- theta-Al2O3, +1.6% biaxial (001) strain at constant perpendicular cell length: rigid-ion Morse (force field) energy difference ΔE with respect to the unstrained lattice 6.567 meV atom⁻¹, average in-plane stress (σxx + σyy)/2 (tensile > 0) 7.196 GPa
- TaNb2CN2 [Immm, orthorhombic], +1.5% axial strain along [010] at fixed cross-section: PET-OMAD-S (machine-learned potential) energy difference ΔE with respect to the unstrained lattice 4.594 meV atom⁻¹, uniaxial stress σ (positive in tension) 8.869 GPa
- ThO2 [Fm-3m], +1% biaxial strain in the (001) plane: PBEsol+D3(BJ)-ATM energy difference ΔE with respect to the unstrained lattice 3.688 meV atom⁻¹, average in-plane stress (σxx + σyy)/2 (tensile > 0) 4.133 GPa
- MoO3, sheet, +2% biaxial strain in its plane: PBEsol energy difference ΔE with respect to the unstrained lattice 6.418 meV atom⁻¹, average in-plane stress σ2D (+ tensile, − compressive) 2.915 N/m